{"formula": "ScZrGe", "sg": "P4/nmm", "xc": "r2SCAN meta-GGA", "nearest-neighbour Sc–Ge distance [angstrom]": 2.81, "nearest-neighbour Zr–Zr distance [angstrom]": 2.88}
{"formula": "monoclinic PuCa2Na3O6", "sg": "C2/m", "xc": "r²SCAN+U", "magnitude of the Pu spin magnetic moment with spin-orbit coupling [μ_B]": 2.60, "total spin magnetic moment with spin-orbit coupling [μB per formula unit]": 2.84}
{"formula": "cubic CaFeCmHfO6", "sg": "F-43m", "xc": "HSE06 hybrid DFT", "computed band gap E_g [eV]": 3.7}
{"formula": "C12H16CaN12O16Rb2", "sg": "C2/m", "xc": "r²SCAN+rVV10 shifted to the HSE06 gap", "absorption threshold for vertical transitions at α = 1 μm⁻¹ [eV]": 6.38, "computed absorption onset relative to the band gap [eV]": 0.18, "absorption threshold for vertical transitions at α = 10 μm⁻¹ [eV]": 6.46, "linear absorption coefficient (direct transitions, 589 nm) [per μm]": 0.00, "η_max of an ideal 0.5 μm thick solar cell (direct transitions only) [%]": 0.0}
{"formula": "monoclinic BiSc6Sb2As3", "sg": "C2/m", "xc": "HSE06 hybrid DFT", "computed band gap E_g [eV]": 0.0}
{"formula": "TaV2P", "sg": "Cmcm", "xc": "r2SCAN meta-GGA", "avg. Im ε_inter for λ from 800 to 2500 nm": 43}
{"formula": "orthorhombic VBaO3Cl", "sg": "Pnma", "xc": "HSE06 hybrid DFT", "computed direct gap E_g^dir [eV]": 3.67, "computed electronic band gap E_g with SOC included [eV]": 3.62}
{"formula": "trigonal SnCd2Cs3F9", "sg": "P-3m1", "xc": "r²SCAN+SOC", "hole-band spin splitting [meV]": 0.00, "α (VB spin splitting) [eV Å]": 0.00, "SOC-induced conduction-band spin splitting [meV]": 0.00, "k-linear conduction-band spin-splitting coefficient [eV Å]": 0.00}
{"formula": "orthorhombic RhFe5Ta6", "sg": "Immm", "xc": "r2SCAN meta-GGA", "magnitude of the Ta spin magnetic moment with spin-orbit coupling [μ_B]": 0.21, "magnitude of the Fe spin magnetic moment with spin-orbit coupling [μ_B]": 1.77, "magnitude of the Rh spin magnetic moment with spin-orbit coupling [μ_B]": 0.25, "total spin magnetic moment with spin-orbit coupling [μB per formula unit]": 6.48}
{"formula": "rhombohedral Al3VSc2", "sg": "R-3m", "xc": "r2SCAN meta-GGA", "ratio of absorption cross-section to particle volume for a small sphere suspended in water at wavelengths of 400 to 700 nm [μm²/μm³]": 15, "ratio of absorption cross-section to particle volume for a small sphere suspended in water at wavelengths of 700 to 1350 nm [μm²/μm³]": 4.6}
{"formula": "trigonal Zn2Pt2ZrSr", "sg": "P-3m1", "xc": "r2SCAN meta-GGA", "computed electronic band gap E_g with SOC included [eV]": 0.00}
{"formula": "hexagonal Sn3Rh9Lu3Si2", "sg": "P-62m", "xc": "r2SCAN meta-GGA", "Im ε_inter at ħω = 0.5 eV": 59, "Im ε_inter at ħω = 0.75 eV": 44, "Im ε_inter at ħω = 1 eV": 44, "Im ε_inter at ħω = 1.25 eV": 33, "Im ε_inter at ħω = 1.5 eV": 24, "Im ε_inter at ħω = 2 eV": 19}